Computed values

a-HfO$_{2}$ (6.7 OH/nm²), bis(cyclopentadienyl)dimethylhafnium adsorbed on a full inhibitor layer of aniline (bound by aniline + OH* → C6H6N* + H2O; 4.2 per nm²), less one molecule per cell,, 1.19 nm² supercell
functional: transition-state theory on optB88-vdW//r2SCAN+rVV10
remark: not checked against measurements; one patch of a glass that a learned potential made; with estimated vibrations
molecular desorption activation energy from the local Arrhenius slope at 250 °C: 0.85 eV
log10 of the molecular desorption rate constant in s⁻¹ at 150 °C: 7.6
log10 of the molecular desorption rate constant in s⁻¹ at 250 °C: 9.6
log10 of the molecular desorption rate constant in s⁻¹ at 350 °C: 10.9

a-Al$_{2}$O$_{3}$ (7.2 OH/nm²), diethylzinc adsorbed, 1.11 nm² supercell
functional: transition-state theory on optB88-vdW//r2SCAN+rVV10
remark: not checked against measurements; one patch of a glass that a learned potential made; the slab has a lower form
molecular desorption activation energy from the local Arrhenius slope at 250 °C: 1.00 eV
log10 of the molecular desorption rate constant in s⁻¹ at 150 °C: 5.3
log10 of the molecular desorption rate constant in s⁻¹ at 250 °C: 7.7
log10 of the molecular desorption rate constant in s⁻¹ at 350 °C: 9.2
log10 of the molecular desorption rate constant in s⁻¹ at 450 °C: 10.3

clean (0001) facet of Ru, tricarbonyl(trimethylenemethane)ruthenium adsorbed on a full inhibitor layer of aniline (bound by aniline → C6H6N* + ½ H2; 1.9 per nm²), less one molecule per cell,, 1.57 nm² supercell
functional: transition-state theory on r2SCAN+rVV10
remark: not checked against measurements; with estimated vibrations
molecular desorption activation energy from the local Arrhenius slope at 250 °C: 4.03 eV
log10 of the pre-exponential factor for molecular desorption in s⁻¹ at 250 °C: 18.2
log10 of the molecular desorption rate constant in s⁻¹ at 150 °C: -29.8
log10 of the molecular desorption rate constant in s⁻¹ at 250 °C: -20.6
log10 of the molecular desorption rate constant in s⁻¹ at 350 °C: -14.4

hydroxylated monoclinic ZrO$_{2}$($\bar{1}$11) with 4.5 bridging OH nm⁻², MoO2Cl2 adsorbed on a full inhibitor layer of aniline (bound by aniline + OH* → C6H6N* + H2O; 2.3 per nm²), less one molecule per cell,, 1.33 nm² supercell
functional: transition-state theory on r2SCAN+rVV10
remark: not checked against measurements; with estimated vibrations
molecular desorption activation energy from the local Arrhenius slope at 400 °C: 2.09 eV
log10 of the pre-exponential factor for molecular desorption in s⁻¹ at 400 °C: 18.7
log10 of the molecular desorption rate constant in s⁻¹ at 250 °C: -1.5
log10 of the molecular desorption rate constant in s⁻¹ at 400 °C: 3.0
log10 of the molecular desorption rate constant in s⁻¹ at 550 °C: 5.9

clean (110) facet of Mo, bis(tert-butylimido)bis(dimethylamido)molybdenum adsorbed on a full inhibitor layer of (dimethylamino)trimethylsilane (bound by SiMe3(NMe2) → SiC5H14N* + ½ H2; 2.0 per nm²), less one molecule per cell,, 1.54 nm² supercell
functional: transition-state theory on optB88-vdW//r2SCAN+rVV10
remark: not checked against measurements; with estimated vibrations
molecular desorption activation energy from the local Arrhenius slope at 250 °C: 3.09 eV
log10 of the molecular desorption rate constant in s⁻¹ at 150 °C: -13.6
log10 of the molecular desorption rate constant in s⁻¹ at 250 °C: -6.5
log10 of the molecular desorption rate constant in s⁻¹ at 350 °C: -1.7

amorphous SiO2 with 4.1 F per nm², MoCl5 adsorbed, 1.45 nm² cell
functional: transition-state theory on r2SCAN+rVV10
remark: not checked against measurements; one patch of a glass that a learned potential made; the slab has a lower form
molecular desorption activation energy from the local Arrhenius slope at 250 °C: 0.56 eV
log10 of the pre-exponential factor for molecular desorption in s⁻¹ at 250 °C: 17.2
log10 of the molecular desorption rate constant in s⁻¹ at 150 °C: 10.5
log10 of the molecular desorption rate constant in s⁻¹ at 250 °C: 11.8
log10 of the molecular desorption rate constant in s⁻¹ at 350 °C: 12.7

clean (0001) facet of Co, bis(ethylcyclopentadienyl)ruthenium adsorbed on a full inhibitor layer of aniline (bound by aniline → C6H6N* + ½ H2; 2.0 per nm²), less one molecule per cell,, 1.47 nm² supercell
functional: transition-state theory on rev-vdW-DF2//r2SCAN+rVV10
remark: not checked against measurements; with estimated vibrations
molecular desorption activation energy from the local Arrhenius slope at 250 °C: 0.76 eV
log10 of the molecular desorption rate constant in s⁻¹ at 150 °C: 9.2
log10 of the molecular desorption rate constant in s⁻¹ at 250 °C: 11.0
log10 of the molecular desorption rate constant in s⁻¹ at 350 °C: 12.1

clean (110) facet of W, tetraisopropoxohafnium adsorbed on a full inhibitor layer of acetic acid (bound by AcOH → C2H3O2* + ½ H2; 7.4 per nm²), 1.48 nm² supercell
functional: transition-state theory on r2SCAN+rVV10
remark: not checked against measurements; with estimated vibrations
molecular desorption activation energy from the local Arrhenius slope at 250 °C: 0.79 eV
log10 of the pre-exponential factor for molecular desorption in s⁻¹ at 250 °C: 19.9
log10 of the molecular desorption rate constant in s⁻¹ at 150 °C: 10.4
log10 of the molecular desorption rate constant in s⁻¹ at 250 °C: 12.3

Si(100)-(2×1), with one Cl on each dimer atom, GeH4 adsorbed, 1.18 nm² cell
functional: transition-state theory on r2SCAN+rVV10
remark: not checked against measurements
molecular desorption activation energy from the local Arrhenius slope at 250 °C: 0.03 eV
log10 of the pre-exponential factor for molecular desorption in s⁻¹ at 250 °C: 13.2
log10 of the molecular desorption rate constant in s⁻¹ at 150 °C: 12.9
log10 of the molecular desorption rate constant in s⁻¹ at 250 °C: 13.0
log10 of the molecular desorption rate constant in s⁻¹ at 350 °C: 13.0
log10 of the molecular desorption rate constant in s⁻¹ at 450 °C: 13.0

a-TiO$_{2}$ (4.1 OH/nm²), bis(cyclopentadienyl)dihydridomolybdenum adsorbed, 1.46 nm² supercell
functional: transition-state theory on r2SCAN+rVV10
remark: not checked against measurements; one patch of a glass that a learned potential made
molecular desorption activation energy from the local Arrhenius slope at 250 °C: 1.21 eV
log10 of the pre-exponential factor for molecular desorption in s⁻¹ at 250 °C: 17.2
log10 of the molecular desorption rate constant in s⁻¹ at 150 °C: 2.9
log10 of the molecular desorption rate constant in s⁻¹ at 250 °C: 5.6
log10 of the molecular desorption rate constant in s⁻¹ at 350 °C: 7.5
log10 of the molecular desorption rate constant in s⁻¹ at 450 °C: 8.8

β-Si$_{3}$N$_{4}$(0001) with surface group densities of 6.0 nm⁻² (OH) and 6.0 nm⁻² (NH), (dimethylamino)trimethylsilane adsorbed, 1.50 nm² supercell
functional: transition-state theory on optB88-vdW//r2SCAN+rVV10
remark: not checked against measurements; the slab has a lower form
molecular desorption activation energy from the local Arrhenius slope at 250 °C: 1.02 eV
log10 of the molecular desorption rate constant in s⁻¹ at 150 °C: 5.5
log10 of the molecular desorption rate constant in s⁻¹ at 250 °C: 7.9
log10 of the molecular desorption rate constant in s⁻¹ at 350 °C: 9.4
log10 of the molecular desorption rate constant in s⁻¹ at 450 °C: 10.5

clean TiN(100), tetrakis(dimethylamido)zirconium adsorbed on a full inhibitor layer of acetylacetone (enol) (bound by Hacac → C5H7O2* + ½ H2; 3.4 per nm²), less one molecule per cell,, 1.78 nm² supercell
functional: transition-state theory on optB88-vdW//r2SCAN+rVV10
remark: not checked against measurements; with estimated vibrations
molecular desorption activation energy from the local Arrhenius slope at 250 °C: 0.78 eV
log10 of the molecular desorption rate constant in s⁻¹ at 150 °C: 9.6
log10 of the molecular desorption rate constant in s⁻¹ at 250 °C: 11.4
log10 of the molecular desorption rate constant in s⁻¹ at 350 °C: 12.6

clean (111) facet of Cu, tetrakis(dimethylamido)hafnium adsorbed on a full inhibitor layer of pyridine (bound by pyridine → C5H4N* + ½ H2; 4.7 per nm²), less one molecule per cell,, 1.48 nm² supercell
functional: transition-state theory on r2SCAN+rVV10
remark: not checked against measurements; with estimated vibrations
molecular desorption activation energy from the local Arrhenius slope at 250 °C: 0.87 eV
log10 of the pre-exponential factor for molecular desorption in s⁻¹ at 250 °C: 19.1
log10 of the molecular desorption rate constant in s⁻¹ at 150 °C: 8.7
log10 of the molecular desorption rate constant in s⁻¹ at 250 °C: 10.7
log10 of the molecular desorption rate constant in s⁻¹ at 350 °C: 12.0

amorphous Ta2O5 with 4.7 OH per nm², MoO2Cl2 adsorbed on a full inhibitor layer of bis(dimethylamino)dimethylsilane (bound by SiMe2(NMe2)2 + H* → SiC4H12N* + C2H7N; 3.1 per nm²), 1.27 nm² cell
functional: transition-state theory on HSE06-D3(BJ)//r2SCAN+rVV10
remark: not checked against measurements; one patch of a glass that a learned potential made; the slab has a lower form; with estimated vibrations
molecular desorption activation energy from the local Arrhenius slope at 400 °C: 0.89 eV
log10 of the molecular desorption rate constant in s⁻¹ at 250 °C: 9.4
log10 of the molecular desorption rate constant in s⁻¹ at 400 °C: 11.4
log10 of the molecular desorption rate constant in s⁻¹ at 550 °C: 12.6